{"compound": "Al3Sc (L12, Cu3Au structure type), Σ5 (210)[001] symmetric tilt GB, Mo on Al site", "system": "substituting for Al 2.9 Å from the boundary plane, one solute atom per 1.12 nm²", "method": "r2SCAN", "remark": "not checked against measurements", "bulk-to-segregation-site energy difference for the solute, substitutional in bulk Al3Sc as reference (negative = exothermic segregation) [eV]": -0.45}